Calculated properties

Hg2SeTe(110) surface [I-42d, no. 122], 4.5 Å film; hybrid DFT (HSE06); electron affinity (EA): 3.7 eV
HgBaKSb(110) surface [F-43m, no. 216], 14.4 Å film; DFT (r2SCAN); electron affinity (EA): 2.2 eV
Sr3BeN2O [P4/mmm], (110) surface, 13.2 Å film; DFT (LDA); electron affinity (EA): 2.3 eV
Ti2Zr3S10 [C2/m, no. 12], atomically thin sheet, 1 layer; r²SCAN+D3(BJ); electron affinity (EA): 5.6 eV
HgBiAs [R3m], (11-20) surface, 6.0 Å film; HSE12s+SOC (remark: doubtful: this k-mesh is coarse for a metal); electron affinity (EA): 4.3 eV
MnSe2O5(001) surface [C2/c, no. 15], 10.2 Å film; DFT (LDA); electron affinity (EA): 3.4 eV
Al2InNAs2(11-20) surface [P3m1, no. 156], 3.9 Å film; r²SCAN+rVV10; electron affinity (EA): 3.5 eV
Ba2Ti3Se8 [C2/m], (110) surface, 19.8 Å film; sX-LDA; electron affinity (EA): 3.7 eV
hafnium pentatelluride [Cm, no. 8], atomically thin sheet, 1 layer; N12-SX; electron affinity (EA): 4.0 eV
Mg2NF(001) surface [I4_1/amd, no. 141], 7.5 Å film; MS-B86bl; electron affinity (EA): 1.9 eV
HgAg2SiSe3Te(010) surface [Cm, no. 8], 8.3 Å film; mBEEF; electron affinity (EA): 4.5 eV
Sc2S2Te [Immm], (010) surface, 10.1 Å film; HISS; electron affinity (EA): 3.7 eV